{"compound": "ScAl", "space_group": "Pm-3m", "system": "freestanding 0.51-nm-thick (100)-oriented thin film, 3 atomic planes thick, aluminum outermost on each side", "method": "PBEsol on rescaled r²SCAN geometries", "remark": "this method missed its lab check on elements' work functions", "work function [eV]": 4.07}
{"compound": "adlayer of dmap on Al-terminated NiAl(100)", "system": "1.0 nm² cell, dmap: 1-dimethylamino-2-propoxide", "method": "rev-vdW-DF2", "remark": "a forced packing, past saturation", "work function (5.0 per nm²) [eV]": 2.96, "mean Bader charge per adsorbate (5.0 per nm²) [e]": -0.91, "work function (6.0 per nm²) [eV]": 3.05, "mean Bader charge per adsorbate (6.0 per nm²) [e]": -0.89}
{"compound": "overlayer of C adatoms on the Al/Cu-terminated θ-phase CuAl2(101) surface", "system": "1.41 nm² of surface per periodic cell", "method": "rev-vdW-DF2", "remark": "the surface itself rearranges; may be far too high, as forms that rebuild the surface were set aside", "work function (8.5 per nm²) [eV]": 4.10, "mean Bader charge per adsorbate (8.5 per nm²) [e]": -2.55}
{"compound": "Ag(111) + 10.4 S/nm² (adsorbed on the bare surface)", "system": "simulation cell with a 0.86 nm² cross-section parallel to the surface", "method": "RPBE//r²SCAN+rVV10", "remark": "a rebuilt layer, which a real surface needn't reach; r2SCAN+rVV10 missed its lab check on level shifts", "work function [eV]": 4.94, "change in work function from the unmodified surface [eV]": 0.68}
{"compound": "Al3Zr", "space_group": "I4/mmm", "system": "freestanding NW (wire axis ∥ [110], D = 0.48 nm), D0₂₃ structure, 6 atoms per repeat unit, composition Al4Zr2", "method": "r²SCAN", "remark": "this method missed its lab check on elements' work functions; magnetic here, unlike the bulk, perhaps spuriously", "work function [eV]": 3.95}
{"compound": "NbP", "space_group": "I4_1md", "system": "freestanding NW (wire axis ∥ [110], D = 1.58 nm), Nb29P29 per period, 58 atoms in total", "method": "PBEsol on rescaled r²SCAN geometries", "remark": "this method missed its lab check on elements' work functions; partly reconstructed from the ideal cut", "work function [eV]": 4.21}
{"compound": "RuSi", "space_group": "Pm-3m", "system": "freestanding 1.86-nm-thick (110)-oriented thin film, 9-layer slab", "method": "RPBE on rescaled r²SCAN geometries", "remark": "this method missed its lab check on elements' work functions", "work function [eV]": 4.80}
{"compound": "IrAl", "space_group": "Pm-3m", "system": "freestanding NW (wire axis ∥ [111], D = 2 nm), Al61Ir61 per period, 122 atoms in total", "method": "RPBE on rescaled r²SCAN geometries", "remark": "this method missed its lab check on elements' work functions", "work function [eV]": 4.81}
{"compound": "clean Au(111) slab", "system": "simulation cell with a 0.87 nm² cross-section parallel to the surface", "method": "r²SCAN+rVV10", "work function [eV]": 5.27}
{"compound": "initially unpassivated ZrN(100) with oxygen adsorbed to an areal density of 2.4 atoms/nm²", "system": "simulation cell with a 0.84 nm² cross-section parallel to the surface", "method": "RPBE//r²SCAN+rVV10", "remark": "a rebuilt layer, which a real surface needn't reach", "work function [eV]": 3.17, "change in work function from the unmodified surface [eV]": 1.04}
{"compound": "Ni2Al3", "space_group": "P-3m1", "system": "freestanding NW (wire axis ∥ [10-10], D = 0.61 nm), Al9Ni6 per period, 15 atoms in total", "method": "RPBE on rescaled r²SCAN geometries", "remark": "this method missed its lab check on elements' work functions", "work function [eV]": 4.17}
{"compound": "Pd(100) + 9.9 Cl/nm² (adsorbed on the bare surface)", "system": "simulation cell with a 1.21 nm² cross-section parallel to the surface", "method": "rev-vdW-DF2//r²SCAN+rVV10", "remark": "its electronic state is in doubt; r2SCAN+rVV10 missed its lab check on level shifts; r2SCAN+rVV10's magnetism here may be an artefact", "work function [eV]": 6.20, "change in work function from the unmodified surface [eV]": 0.81}